Simulation summary

[PET-OMAD-S (machine-learned potential)] Ti5In2Sb (space group I4/mmm): lowest zone-center optical phonon frequency (negative if imaginary) = 97.54 1/cm
[MACE-MPA-0 (machine-learned potential)] AlZn4 (space group No. 166): lowest zone-center optical phonon frequency (negative if imaginary) = 46.90 1/cm